Simulation summary

When the recoil ejection of SiBr3 from the surface of bromine-modified silicon (100) (starting surface: clean, p(2×2) asymmetric dimers, amount added: 10.2 atoms/nm²) (kick along the outward normal to the group SiBr3 as a whole, which has 1 Si-Si bond to the surface and whose Si lies 1.15 Å below the highest atom, 1.18 nm² cell at 0 K) is calculated with r²SCAN molecular dynamics (remark: not checked against measurements), the est. post-escape outward K.E. of SiBr3 (recoil energy 2.69 eV) is 0.10 eV, the est. post-escape outward K.E. of SiBr3 (recoil energy 2.911 eV) is 0.27 eV and the est. post-escape outward K.E. of SiBr3 (recoil energy 3.528 eV) is 0.85 eV.